Simulation summary

At the r2SCAN level, Am1 B2 O6 Sc1 (space group #148) shows a sizes of spin moments (with spin-orbit coupling, Am) of 5.34 μB and a net spin moment (with spin-orbit coupling) of 5.85 μB per formula unit.
At the r2SCAN level, Au5 Pd1 Zr6 (space group #12) shows a sizes of spin moments (with spin-orbit coupling, Zr) of 0.44 μB.
At the r2SCAN level, As1 Np1 O5 (space group #15) shows a sizes of spin moments (with spin-orbit coupling, Np) of 1.70 μB.
At the r2SCAN+U level, Br6 Np1 Rb2 Tl1 (space group #14) shows a sizes of spin moments (with spin-orbit coupling, Np) of 3.65 μB and a net spin moment (with spin-orbit coupling) of 3.88 μB per formula unit.